{"compound": "tetragonal W-Nb-Al compound W2NbAl5", "space_group": "I4/mmm", "system": "using the Ti2NbAl5 cell parameters", "method": "PET-OMAD-S (machine-learned potential)", "elastic stiffness constant C44 [GPa]": 82.65, "νH": 0.322}
{"compound": "tetragonal Hf-Ni-Zn compound Hf4Ni3Zn", "space_group": "P4/mmm", "method": "SevenNet-l3i5 (machine-learned potential)", "elastic stiffness constant C44 [GPa]": 27.76, "νH": 0.407, "aggregate compressional wave velocity VP [km/s]": 3.862, "polycrystalline transverse sound velocity [km/s]": 1.530, "θD from elastic constants [K]": 202.5}
{"compound": "trigonal ZnIrF6 (zinc iridium fluoride)", "space_group": "P-31c", "method": "SevenNet-0 (machine-learned potential)", "elastic stiffness constant C44 [GPa]": 15.51, "νH": 0.273, "aggregate compressional wave velocity VP [km/s]": 2.926, "polycrystalline transverse sound velocity [km/s]": 1.634, "θD from elastic constants [K]": 230.1}
{"compound": "hexagonal MgInB4 (magnesium indium boride)", "space_group": "P6/mmm", "method": "PET-MAD-S 1.6 (machine-learned potential)", "remark": "doubtful: it relaxed to a cell whose proportions differ from the given one's by over 8%", "elastic stiffness constant C44 [GPa]": 81.81, "νH": 0.181, "aggregate compressional wave velocity VP [km/s]": 8.028, "polycrystalline transverse sound velocity [km/s]": 5.012, "θD from elastic constants [K]": 747.8}